First-principles data

RPBE//rev-vdW-DF2 gives the reaction Ir(EtCp)(cod)* → Ir(cyclo[CCH2CH2CHCHCH2CH2CH])(EtCp)* + H* on Ir(211) precovered with 1.1 (EtCp) per nm² (1.82 nm² cell, cod: 1,5-cyclooctadiene) (remark: the barrier may be far too high, as the path may not begin at the reactant's lowest pose; the layer rearranges into a higher form than its reference, and a lower one may exist; the search may have missed a lower arrangement of the layer; any barrier to entering the layer is left out) an energy of the activated complex relative to the reactant in the gas phase of 1.51 eV.
r²SCAN+rVV10//rev-vdW-DF2 predicts that H2O* → OH* + H* on Cp-precovered Mo(321) (2.4 Cp/nm²) (cell cross-section 1.67 nm^2) (remark: the same calculation in rev-vdW-DF2 missed its lab check on clean surfaces' barriers; the layer has a lower arrangement that the search missed; any barrier to entering the layer is left out) has an energy of the activated complex relative to the reactant in the gas phase of -0.30 eV.
rev-vdW-DF2 predicts that the reaction Ru(C2H5)Cp(CO)2* → Ru(C2H4)Cp(CO)2* + H* on Ru(10-15) precovered with 8.9 O per nm² (cell cross-section 1.69 nm^2) (remark: this method missed its lab check on clean surfaces' barriers; the layer has a lower arrangement that the search missed; the layer rearranges into a higher form than its reference, and a lower one may exist; the search may have missed a lower arrangement of the layer; further bonds break past the saddle) has an energy of the activated complex relative to the reactant in the gas phase of -0.54 eV.
rev-vdW-DF2 predicts that the elementary step CH3CH2I* → C2H5* + I* on PF3-covered Rh(111) with 3.0 preadsorbed PF3 per nm² (cell cross-section 1.01 nm^2) (remark: this method missed its lab check on clean surfaces' barriers; any barrier to entering the layer is left out) has an energy of the activated complex relative to the reactant in the gas phase of -0.85 eV.